DFT results

[PBEsol] LuTaO4 (space group P-4m2) (remark: without LO-TO splitting): highest phonon wavenumber at q = 0 (without LO–TO splitting) = 672 cm⁻¹
[PBEsol] PdAuSn8 (space group C222): electronic DOS in a window of about ±0.2 eV centered on the Fermi energy = 0.418 states/eV per atom